HSE06 gives Co at the Sn position in rutile tin dioxide (charge 0, spin 1/2, about D2h symmetry, nucleus: Sn with 6 O at 2.04 to 2.11 Å, 3.66 Å from the atom with the most spin, mean of 4 alike) (remark: the isotropic part lacks core polarization) an A(¹¹⁹Sn) principal value (smallest in magnitude) of -23.1 MHz, an A(¹¹⁹Sn) principal value (middle in magnitude) of -24.8 MHz and a principal ¹¹⁹Sn hyperfine coupling constant of largest magnitude of -25.6 MHz.